Computed values

Compound; Theory; Result
the gas-phase reaction NbF5(C2H4) → NbF5 + C2H4; PBE0-D3(BJ); "d(Nb-C) to the leaving ligand in the reactant 2.906 Å; cumulative Wiberg-Mayer bond order of the leaving ligand to the remaining fragment 0.21; total Bader charge of the departing ligand in the reactant complex 0.10 e; vertical electronic dissociation energy (unrelaxed fragments) 60 kJ/mol"
gas-phase reaction NbMeCl4 → NbCl4 + Me; PBE0-D3(BJ); "d(Nb-C) to the leaving ligand in the reactant 2.145 Å; cumulative Wiberg-Mayer bond order of the leaving ligand to the remaining fragment 0.94; relaxed stretching force constant of the bond being broken 185 N/m; total Bader charge of the departing ligand in the reactant complex -0.28 e; vertical electronic dissociation energy (unrelaxed fragments) 274 kJ/mol"
gas-phase reaction Nb(vinyl)F4 → NbF4 + vinyl; PBE0-D3(BJ); "d(Nb-C) to the leaving ligand in the reactant 2.119 Å; cumulative Wiberg-Mayer bond order of the leaving ligand to the remaining fragment 0.91; relaxed stretching force constant of the bond being broken 233 N/m; total Bader charge of the departing ligand in the reactant complex -0.31 e; vertical electronic dissociation energy (unrelaxed fragments) 336 kJ/mol"